Formula  Space group  Functional  Result
orthorhombic Ta₆Mo₅Zn  Immm  r2SCAN  average Bader volume of Ta 15.7 Å3; average Bader volume of Mo 18.0 Å3; average Bader volume of Zn 14.8 Å3
monoclinic Ba₆Y₃Cu₆Co₃O₂₂  P2/m  r2SCAN+U  average Bader volume of Ba 21.7 Å3; average Bader volume of Y 11.9 Å3; average Bader volume of Cu 9.8 Å3; average Bader volume of Co 9.6 Å3; average Bader volume of O 12.3 Å3
cubic Zr₆ZnSn  Pm-3  r2SCAN  average Bader volume of Zr 19.8 Å3; average Bader volume of Zn 24.0 Å3; average Bader volume of Sn 29.9 Å3
monoclinic CH₈BLiN₂O  C2/c  r2SCAN+rVV10  average Bader volume of Li 3.2 Å3; average Bader volume of B 3.8 Å3; average Bader volume of C 3.9 Å3; average Bader volume of O 17.1 Å3; average Bader volume of N 16.6 Å3; average Bader volume of H 7.1 Å3
K4La3US8  R-3m  r2SCAN+rVV10  average Bader volume of K 21.3 Å3; average Bader volume of La 21.5 Å3; average Bader volume of U 21.9 Å3; average Bader volume of S 35.1 Å3
cubic Ba₂BiPtO₆  Fm-3m  r2SCAN  average Bader volume of Ba 22.8 Å3; average Bader volume of Bi 14.1 Å3; average Bader volume of Pt 12.1 Å3; average Bader volume of O 13.0 Å3
orthorhombic Mn₂Co  Cmcm  r2SCAN  average Bader volume of Mn 11.9 Å3; average Bader volume of Co 13.3 Å3
orthorhombic Mn₂RhCu  Pmm2  r2SCAN  average Bader volume of Mn 12.0 Å3; average Bader volume of Rh 17.3 Å3; average Bader volume of Cu 12.7 Å3
MnAl2I2Br6  C2/m  r2SCAN+U+rVV10  average Bader volume of Mn 12.5 Å3; average Bader volume of Al 5.7 Å3; average Bader volume of I 54.4 Å3; average Bader volume of Br 38.7 Å3
Sr2PuRuO6  P21/c  r2SCAN+U  average Bader volume of Sr 16.4 Å3; average Bader volume of Pu 15.5 Å3; average Bader volume of Ru 10.7 Å3; average Bader volume of O 13.3 Å3
hexagonal Sc₂Ni₄P₃  P-62m  r2SCAN  average Bader volume of Sc 10.1 Å3; average Bader volume of Ni 11.8 Å3; average Bader volume of P 16.4 Å3
Ca3Cu6Ga2  Im-3m  r2SCAN  average Bader volume of Ca 14.5 Å3; average Bader volume of Cu 16.9 Å3; average Bader volume of Ga 22.0 Å3
orthorhombic ScAsS  Pnma  r2SCAN  average Bader volume of Sc 10.6 Å3; average Bader volume of As 23.1 Å3; average Bader volume of S 25.5 Å3
tetragonal Ba₂Pd₄CuGa₃  P-4m2  r2SCAN  average Bader volume of Ba 24.8 Å3; average Bader volume of Pd 22.8 Å3; average Bader volume of Cu 16.2 Å3; average Bader volume of Ga 17.3 Å3
tetragonal Rb₂ZnSnSe₄  I-42m  r2SCAN+rVV10  average Bader volume of Rb 25.2 Å3; average Bader volume of Zn 15.1 Å3; average Bader volume of Sn 20.5 Å3; average Bader volume of Se 35.8 Å3
trigonal Ba₃Au₄Zn₂Al₂  P-3m1  r2SCAN  average Bader volume of Ba 28.1 Å3; average Bader volume of Au 36.0 Å3; average Bader volume of Zn 21.4 Å3; average Bader volume of Al 13.4 Å3
hexagonal KZnAs  P-6m2  r2SCAN+rVV10  average Bader volume of K 21.9 Å3; average Bader volume of Zn 20.2 Å3; average Bader volume of As 35.4 Å3
tetragonal Sr₂LaMn₂O₇  I4/mmm  r2SCAN+U  average Bader volume of Sr 16.2 Å3; average Bader volume of La 17.0 Å3; average Bader volume of Mn 6.8 Å3; average Bader volume of O 12.5 Å3
Ba4FeIr2O10  Cmc21  r2SCAN+U  average Bader volume of Ba 22.8 Å3; average Bader volume of Fe 7.8 Å3; average Bader volume of Ir 11.3 Å3; average Bader volume of O 13.2 Å3
hexagonal ScCuGe  P6₃mc  r2SCAN  average Bader volume of Sc 11.0 Å3; average Bader volume of Cu 15.8 Å3; average Bader volume of Ge 22.0 Å3
La2CuAu3  Fmmm  r2SCAN  average Bader volume of La 21.9 Å3; average Bader volume of Cu 17.6 Å3; average Bader volume of Au 26.5 Å3
orthorhombic LiLaHf₂N₄  Cmcm  r2SCAN  average Bader volume of Li 2.4 Å3; average Bader volume of La 18.0 Å3; average Bader volume of Hf 10.7 Å3; average Bader volume of N 14.1 Å3
orthorhombic PdPt₆Zn₅  Immm  r2SCAN  average Bader volume of Pd 14.6 Å3; average Bader volume of Pt 17.9 Å3; average Bader volume of Zn 10.1 Å3
monoclinic Mg₅(CO₃)₄(OH)₂·4H₂O  P2₁/c  r2SCAN+rVV10  average Bader volume of Mg 4.6 Å3; average Bader volume of H 2.0 Å3; average Bader volume of C 3.3 Å3; average Bader volume of O 15.2 Å3
orthorhombic BaY₄S₆  Cmcm  r2SCAN  average Bader volume of Ba 25.5 Å3; average Bader volume of Y 15.1 Å3; average Bader volume of S 29.8 Å3
rhombohedral La₂AsSe  R-3m  r2SCAN+rVV10  average Bader volume of La 23.2 Å3; average Bader volume of As 34.7 Å3; average Bader volume of Se 34.0 Å3
rhombohedral Si₁₉Te₈  R3c  r2SCAN  average Bader volume of Si 17.5 Å3; average Bader volume of Te 31.7 Å3
rhombohedral RaThSb₂  R-3m  r2SCAN+rVV10  average Bader volume of Ra 34.3 Å3; average Bader volume of Th 26.1 Å3; average Bader volume of Sb 47.8 Å3
monoclinic Ca₃Au₄Si₂  C2/m  r2SCAN  average Bader volume of Ca 13.7 Å3; average Bader volume of Au 29.4 Å3; average Bader volume of Si 20.4 Å3
monoclinic ZnSnO₂  C2/m  r2SCAN  average Bader volume of Zn 11.2 Å3; average Bader volume of Sn 22.1 Å3; average Bader volume of O 13.9 Å3
cubic NbCoNiGa  F-43m  r2SCAN  average Bader volume of Nb 13.3 Å3; average Bader volume of Co 13.0 Å3; average Bader volume of Ni 13.0 Å3; average Bader volume of Ga 13.3 Å3
monoclinic Ca₅Sn₂N₆  C2/m  r2SCAN  average Bader volume of Ca 13.1 Å3; average Bader volume of Sn 15.7 Å3; average Bader volume of N 19.7 Å3